Relaxed structures from a DFT study of In on Al's site near the interface of amorphous Al2O3 on amorphous InGa3Zn2O8

They can include metastable forms and reference structures, such as a clean host or a free molecule. Learned potentials proposed many of the starting structures, and made any amorphous part.

A periodic cell (Al103Ga60In21O316Zn40, charge +1, net moment 1 μB), relaxed in HSE06:
540
Lattice="11 11 0 -11 11 0 0 0 25.3497" pbc="T T T"
Ga -2.66 3.902 0.202
O -3.167 9.341 0.233
O 7.902 9.503 0.257
O 0.231 9.893 0.321
Ga -2.641 15.045 0.257
O 0.296 20.941 0.283
In 2.501 3.877 0.383
In 2.496 14.916 0.444
O 5.571 7.18 0.508
O -5.417 7.181 0.696
Zn -3.512 11.271 0.721
Zn -7.407 11.699 0.678
Zn 3.53 11.696 0.687
Zn 7.653 11.447 0.79
Ga -5.521 16.171 0.908
Ga -1.393 20.139 0.948
Ga 3.302 7.316 1.013
Ga -1.466 9.065 0.958
Ga 5.519 16.245 0.972
Ga 3.453 18.351 0.99
O -2.108 5.452 1.147
O 3.637 5.472 1.097
O 3.662 16.478 1.15
In -0.089 6.166 1.234
O 1.43 7.693 1.203
O -5.264 14.14 1.22
O 5.774 14.226 1.224
O -2.024 16.563 1.178
In 0.006 17.213 1.233
O 1.531 18.74 1.187
O -2.043 2.813 1.579
O -2.088 13.929 1.626
O 0.349 1.018 1.747
Zn -0.089 2.891 1.659
O -7.71 10.135 1.746
O -8.055 13.311 1.675
O 2.941 13.313 1.69
Zn -0.139 13.865 1.719
O 3.24 10.138 1.772
O 0.299 11.973 1.784
Zn -9.552 9.715 1.902
Zn 1.398 9.722 1.92
O -2.055 10.521 2.165
O 9.002 10.59 2.184
O -4.751 11.327 2.224
O 6.291 11.39 2.193
O -1.169 7.768 2.34
O 0.752 15.479 2.319
O -1.127 18.855 2.341
O 0.688 4.491 2.36
Ga -4.971 13.073 2.635
Ga 6.016 13.121 2.634
O 3.921 7.803 2.721
O -5.068 16.547 2.72
O -5.027 5.535 2.805
Zn -2.75 6.383 2.781
O -7.071 7.836 2.766
Zn -2.687 17.5 2.767
O 7.156 8.054 2.896
O -3.769 7.995 3.121
Ga -0.756 11.36 3.183
Ga 10.316 11.417 3.167
Zn -2.311 3.647 3.27
Ga 5.587 7.299 3.349
Zn -2.421 14.756 3.287
Ga -5.405 7.304 3.369
Ga -7.151 9.883 3.462
Ga 3.836 9.906 3.47
In -3.731 9.997 3.506
In 7.279 10.029 3.461
Ga -8.182 13.027 3.459
Ga 2.799 13.028 3.474
O 0.343 9.819 3.619
O 0.39 20.868 3.606
O 0.924 6.732 3.918
O -6.362 13.549 3.864
O 7.268 13.458 3.945
O 4.628 13.555 3.87
Zn -6.235 15.581 3.885
Zn 4.756 15.593 3.923
O 0.931 17.741 3.863
Ga -0.332 8.062 3.973
O -3.741 13.454 3.953
Ga -0.28 19.113 3.971
Ga 1.242 4.824 4.089
O -8.129 11.366 4.142
Ga 1.246 15.83 4.066
O 2.853 11.371 4.168
O -1.011 1.858 4.307
O -2.315 5.215 4.305
Zn 2.773 7.146 4.284
O -1.01 12.833 4.304
O -2.396 16.317 4.314
Zn 2.783 18.145 4.296
O -5.596 9.733 4.413
O 5.416 9.735 4.37
O 1.758 2.97 4.576
O 1.734 13.971 4.582
O 3.097 5.231 4.652
O 3.077 16.222 4.662
O -8.063 8.92 5.025
O 2.964 8.915 5.002
O -2.378 10.681 4.957
O 8.601 10.676 4.96
Zn 1.586 10.322 5.125
Zn -9.391 10.36 5.142
O -5.889 7.207 5.181
O 5.174 7.221 5.159
Ga -2.707 12.53 5.221
Ga 8.277 12.52 5.222
O -1.009 8.016 5.647
Ga -5.531 13.465 5.565
Ga 5.451 13.46 5.576
O -5.118 15.274 5.603
O 5.886 15.263 5.631
O -0.988 19.035 5.629
O 0.512 4.697 5.834
O 0.487 15.716 5.8
Zn -0.334 2.925 5.903
Zn -0.325 13.923 5.868
Ga -6.42 8.839 5.989
Ga 4.614 8.846 5.968
O -4.377 12.152 6.108
O 6.61 12.151 6.105
In -3.206 4.968 6.206
In -3.229 16.005 6.236
Zn 4.77 5.854 6.406
Zn 4.788 16.85 6.45
O -2.277 2.849 6.519
In 2.423 3.854 6.523
O -2.275 13.874 6.505
In 2.406 14.883 6.52
Zn -0.269 6.34 6.597
Zn -0.275 17.349 6.586
In -1.899 9.578 6.719
In 9.102 9.583 6.713
O 0.577 10.297 6.712
O -6.96 13.448 6.743
O 4.015 13.455 6.74
O 0.565 21.306 6.706
O -6.484 10.433 7
O 4.527 10.438 6.975
O -3.918 9.178 7.241
O 7.078 9.177 7.221
Ga -4.714 10.817 7.374
Ga 6.293 10.82 7.386
O 0.947 2.471 7.458
O -1.828 5.707 7.469
O 1.309 7.075 7.476
O 0.937 13.491 7.45
O -1.83 16.742 7.481
O 1.308 18.074 7.472
O -4.716 17.012 7.645
O 3.599 5.092 7.732
O -4.702 5.996 7.679
O 3.581 16.095 7.742
O -6.793 8.04 7.799
O 4.214 8.042 7.766
Ga 0.844 8.762 7.802
Zn -9.513 11.597 7.792
Zn 1.485 11.622 7.76
Ga 0.844 19.762 7.787
O -2.131 11.268 8.09
O 8.846 11.259 8.104
Ga 4.423 12.929 8.444
O -0.898 8.859 8.492
Ga -6.563 12.919 8.45
In -2.963 13.214 8.493
In 8.036 13.219 8.513
O -0.899 19.849 8.475
Zn 2.852 6.699 8.697
Ga -7.147 9.779 8.683
Ga 3.855 9.78 8.651
O -4.88 12.164 8.695
O 6.11 12.18 8.693
Zn 2.846 17.696 8.707
In -4.833 7.823 8.788
In 6.169 7.826 8.77
O -8.974 9.533 8.915
O 2.041 9.505 8.928
O -7.854 11.737 8.895
O 3.138 11.73 8.866
Ga -5.559 15.833 8.941
O -3.882 14.995 9.045
Ga 5.463 15.83 8.985
O -3.871 3.989 9.116
Ga 0.373 2.743 9.23
Zn -2.221 5.131 9.247
Ga 0.367 13.745 9.227
Zn -2.216 16.117 9.243
O -1.345 3.221 9.546
O -1.353 14.22 9.543
O -5.526 9.699 9.635
O 5.479 9.713 9.603
O -6.514 14.304 9.646
O 0.255 0.876 9.713
O 0.26 11.878 9.705
O 4.479 14.303 9.651
Ga -1.401 10.943 9.796
Ga 9.59 10.95 9.806
O 1.604 3.959 9.855
Ga -1.511 7.919 9.94
O 1.599 14.96 9.854
Ga -1.515 18.913 9.92
O -6.138 6.295 9.985
O 4.86 6.3 9.957
O -3.228 7.323 9.983
O -3.235 18.329 9.975
O -0.948 6.242 10.381
Zn 1.934 11.038 10.355
Zn -9.072 11.05 10.378
O -0.96 17.239 10.391
O 2.09 6.911 10.624
Zn -4.699 11.239 10.562
Zn 6.291 11.251 10.558
O -2.779 12.014 10.566
O 8.215 12.024 10.576
O 2.087 17.912 10.632
Ga 3.083 3.352 10.827
Ga 3.076 14.354 10.833
O -1.206 9.482 11.004
O -1.214 20.478 10.991
In 0.722 5.406 11.199
In 0.717 16.404 11.196
O -8.009 9.792 11.336
O 2.997 9.794 11.335
O 2.455 12.744 11.503
O -8.547 12.754 11.517
In -1.835 2.608 11.685
In -1.834 13.59 11.683
Zn -3.14 17.303 11.737
Zn -3.147 6.31 11.751
Ga 4.46 6.351 11.757
Ga 4.454 17.354 11.785
Ga 2.204 8.276 11.884
Ga 2.209 19.272 11.899
O 3.582 4.659 12.041
O -0.011 3.558 12.062
O -5.665 12.015 12.067
O 5.337 12.022 12.07
O -0.002 14.535 12.053
O -2.802 15.439 12.134
O 3.572 15.657 12.051
O -2.797 4.452 12.155
O -4.909 6.896 12.431
O 6.094 6.897 12.413
Zn -7.301 11.14 12.529
Zn 3.692 11.153 12.518
O -0.683 1.084 12.821
Ga 1.096 1.545 12.806
O -0.692 12.058 12.818
Ga 1.085 12.529 12.783
Ga -1.13 20.096 12.84
Ga -1.128 9.1 12.858
O 3.509 7.455 12.955
O -2.484 7.841 12.975
O 0.648 8.325 12.998
O 3.502 18.456 12.987
O -2.48 18.83 12.97
O 0.643 19.324 12.993
O 0.678 5.651 13.304
O 0.668 16.643 13.298
Ga -4.794 12.848 13.411
Ga 6.211 12.858 13.411
Ga 6.763 8.24 13.525
O -9.002 11.066 13.514
O 1.987 11.052 13.5
Ga -4.243 8.231 13.552
O -2.952 13.092 13.612
O 8.053 13.105 13.625
O -4.99 14.656 13.694
O 6.013 14.662 13.699
Al -3.155 4.086 13.843
Al 0.148 4.068 13.818
O -4.425 10.021 13.789
O 6.593 10.029 13.78
Al 0.168 15.047 13.811
Zn -6.869 15.126 13.773
Al -3.151 15.068 13.823
Zn 4.137 15.125 13.779
O 1.394 13.786 14.031
O 1.371 2.812 14.052
Al 0.735 7.066 14.286
Al 0.736 18.062 14.277
O 9.724 10.035 14.414
O -1.249 10.015 14.451
O -1.443 4.029 14.605
Ga -1.529 11.931 14.576
Ga 9.473 11.957 14.573
O -1.435 14.995 14.57
O -3.478 5.597 14.809
Al -7.235 7.492 14.831
Al 3.769 7.485 14.774
O -3.465 16.586 14.796
O 4.233 5.706 15.014
O 4.226 16.695 15.027
O -5.205 7.604 15.104
O 5.796 7.607 15.078
O -7.598 9.297 15.1
O 3.411 9.279 15.072
Al -8.946 10.488 15.148
Al 2.046 10.455 15.123
O -5.459 12.35 15.118
O 5.555 12.356 15.121
O 2.133 6.814 15.275
O -0.634 7.275 15.339
Al -4.501 10.831 15.32
Al 6.522 10.844 15.309
O 2.117 17.795 15.281
O -0.633 18.307 15.325
O 3.337 3.442 15.517
O 3.335 14.416 15.516
Al -5.099 5.783 15.632
Al -5.092 16.784 15.606
Al -2.197 6.49 15.736
Al -2.191 17.51 15.707
Al 1.514 2.529 15.827
Al 1.542 13.49 15.805
O -0.419 1.914 15.891
O 0.869 4.306 15.923
Al 2.569 5.141 15.875
O -2.905 11.366 15.896
O 8.111 11.373 15.915
O -0.392 12.884 15.875
O 0.86 15.273 15.882
Al 2.564 16.116 15.862
Al -1.018 20.024 15.913
Al -0.999 8.983 15.955
O 0.747 9.623 16.031
O 2.358 11.923 16.04
O -8.661 11.973 16.046
O 0.705 20.694 16.026
O -2.689 8.212 16.093
O -2.695 19.229 16.068
Al -6.156 13.701 16.154
Al 4.848 13.694 16.168
Al -1.068 14.566 16.344
Al -1.11 3.583 16.388
O -5.219 9.794 16.528
O 5.786 9.81 16.504
O -5.112 15.124 16.466
O 5.871 15.123 16.494
Al -4.36 8.206 16.738
Al 6.625 8.214 16.701
Al -6.887 9.35 16.741
Al 4.126 9.341 16.697
O -1.931 5.192 16.944
O -2.779 13.865 16.909
O -1.889 16.19 16.889
O -2.82 2.883 16.958
O -6.894 7.636 17.011
O 4.165 7.648 17.055
O -4.213 17.372 17.146
O -4.241 6.368 17.178
Al -3.554 15.416 17.27
Al -3.602 4.431 17.363
Al -2.923 12.21 17.451
Al 8.078 12.224 17.469
O 2.69 5.317 17.621
O -8.036 10.216 17.632
O -6.583 12.951 17.648
O 2.664 16.279 17.608
O 3.01 10.169 17.659
O 4.41 12.933 17.658
Al 1.211 20.663 17.75
O 1.653 2.586 17.779
Al 1.246 9.595 17.755
O 1.66 13.545 17.753
Al -8.215 12.048 17.902
Al 2.791 12.002 17.901
O -0.702 9.101 18.085
Al 2.924 17.965 18.124
O -0.73 20.157 18.099
O -0.58 3.48 18.205
Al 2.993 6.977 18.181
O -0.54 14.481 18.177
O 1.489 18.987 18.166
O 1.521 7.946 18.264
O -4.347 11.622 18.321
O 6.647 11.627 18.33
Al 1.286 15.317 18.343
Al 1.319 4.347 18.353
O 6.927 8.548 18.428
O -1.519 11.802 18.449
Al 0.023 1.821 18.536
O -4.063 8.528 18.465
O 9.447 11.825 18.514
Al 0.046 12.782 18.484
O 0.237 5.724 18.634
O -10.003 11.241 18.578
O 1.026 11.182 18.558
O 0.26 16.768 18.58
Al -3.653 6.826 18.932
Al -1.397 16.076 18.883
Al -3.632 17.86 18.868
Al -0.149 18.488 18.859
Al -1.431 5.06 18.963
Al -0.141 7.434 18.969
O -3.32 15.735 18.991
O -1.892 17.877 19.015
O -3.395 4.79 19.088
O -1.902 6.866 19.092
Al -5.754 12.545 19.185
Al 5.229 12.568 19.207
Al 6.494 10.087 19.334
Al -1.437 10.236 19.321
Al -4.522 10.056 19.372
Al 9.53 10.251 19.371
O -6.191 9.363 19.637
O -7.487 11.955 19.649
O 3.511 11.917 19.662
O 3.609 6.794 19.815
O 4.928 9.329 19.816
O 3.504 17.79 19.763
O 6.119 6.385 20.05
O 2.058 4.255 20.084
O -4.979 6.438 20.06
O -4.955 13.905 20.11
O 6.029 13.934 20.122
O 1.93 15.198 20.085
O 0.597 1.937 20.242
O -2.933 10.071 20.208
O 0.563 12.854 20.199
O 8.021 9.983 20.257
Al -4.566 15.639 20.364
Al 1.101 11.119 20.451
Al -9.92 11.188 20.469
Al 6.202 15.715 20.514
Al -6.032 7.825 20.608
O 2.249 9.719 20.624
O -8.798 9.786 20.586
O -5.177 11.469 20.61
O 5.821 11.488 20.622
O -1.046 15.773 20.615
O 0.251 18.673 20.583
O -1.129 4.696 20.692
O 0.281 7.499 20.69
Al 5.046 7.765 20.689
O -0.44 10.281 20.738
Al -7.115 10.5 20.655
Al 3.905 10.492 20.703
Al 2.963 16.481 20.798
O -0.485 21.406 20.781
Al 3.068 5.509 20.882
Al 1.44 3.05 21.248
Al 1.28 14.007 21.254
O 4.405 15.607 21.386
Al 0 17.071 21.381
Al 0.133 5.827 21.541
Al -4.316 12.818 21.476
Al 6.637 12.857 21.472
Al 1.805 19.207 21.504
O 4.518 4.735 21.586
Al 1.819 8.138 21.556
O -4.681 8.569 21.576
O 6.453 8.253 21.809
O -3.518 15.684 21.8
O 1.754 17.236 21.839
O 1.889 6.267 21.939
O -7.357 8.165 21.866
Al -3.315 9.54 21.861
Al 7.672 9.499 21.94
O -3.76 4.88 22.022
O 3.73 8.133 21.958
O -2.596 13.225 21.976
O 8.304 13.356 21.974
Al -2.072 4.226 22.141
Al -1.81 15.01 22.095
O 1.092 11.385 22.241
O -8.181 13.452 22.244
O -9.89 11.442 22.268
O 2.681 13.497 22.297
O 0.55 4.006 22.394
O 0.132 14.625 22.415
O -6.99 10.925 22.466
O 3.99 10.961 22.51
Al -0.289 10.162 22.564
Al -0.28 21.239 22.59
O -1.825 9.037 22.685
Al -6.744 14.381 22.689
Al 4.164 14.404 22.664
O -1.105 17.174 22.716
O -1.785 20.126 22.73
O -1.136 6.029 22.773
O -3.823 11.04 22.843
O 7.176 11.083 22.847
O -5.253 13.449 22.846
O 5.644 13.426 22.838
O 0.889 8.824 23.049
Al -8.411 11.831 23.035
O 0.902 19.863 23.026
Al 2.523 11.844 23.053
In -4.3 16.907 23.165
Al -4.38 5.765 23.435
O -5.945 6.391 23.414
Al -1.695 7.471 23.539
Al -6.724 7.912 23.464
Al -5.541 10.795 23.517
Al -2.503 12.24 23.474
Al 8.507 12.359 23.451
Al 4.228 8.146 23.61
Al 5.463 10.963 23.557
Al -1.585 18.568 23.578
O -1.683 3.775 23.924
O 4.896 6.528 23.882
O -0.972 11.417 23.869
O 10.032 11.523 23.874
O -3.366 7.102 24.021
O -1.746 14.9 23.994
Al 0.079 3.994 24.052
O -5.553 9.134 24.124
Al 0.019 14.909 24.118
O 5.479 9.29 24.184
O -3.223 18.296 24.171
O -6.874 14.477 24.438
O 4.076 14.531 24.422
O -8.039 8.037 24.63
O 2.898 8.202 24.731
O -8.839 11.582 24.687
O 2.096 11.559 24.7
O -4.341 4.569 24.81
Al 1.055 8.428 24.811
O 7.557 12.943 24.842
Al -5.191 13.576 24.785
Al 5.726 13.662 24.787
Al 1.154 19.436 24.782
O -5.835 11.853 24.892
O 5.11 11.958 24.944
O -3.412 12.825 24.869
O -4.335 15.538 24.873
O 0.949 5.17 25.015
O -0.706 7.712 24.993
Al -4.37 8.18 25.046
O 0.956 16.119 24.97
O -0.597 18.751 25.022
O 0.569 2.625 25.067
Al 6.705 8.346 25.088
O 0.47 13.566 25.141
Al 0.457 0.785 25.225
Al 0.39 11.739 25.254
